Computed values

Crystal; Space group; System; Theory; Remark; ⁴⁷Ti QCC [MHz]
rutile TiO2; P42/mnm; Pt on Ti's site, charge -1, spin 1/2, about D2h symmetry, nucleus: Ti with 6 O at 1.91 to 2.01 Å, 2.95 Å from the atom with the most spin, mean of 2 alike; PBEsol on HSE06 geometries; not checked against measurements; 16.4
AlN; -; Al-site Ti adjacent to H in an interstitial position, charge -2, spin 1, about Cs symmetry, nucleus: Ti with 1 H at 1.76 Å and 4 N at 2.11 to 2.19 Å, part of the defect and with the most spin; DD-PBE0 on HSE06 geometries; not checked against measurements; -35.8
4H-SiC; P63mc; O on C's site next to Ti on Si's site, 4H polytype, charge -1, spin 1/2, on the hexagonal site of C and the quasi-cubic site of Si, about Cs symmetry, nucleus: Ti with 1 O at 2.04 Å, 3 C at 2.07 to 2.30 Å and 1 Si at 2.61 Å, part of the defect and with the most spin; r2SCAN on HSE06 geometries; not checked against measurements; -23.5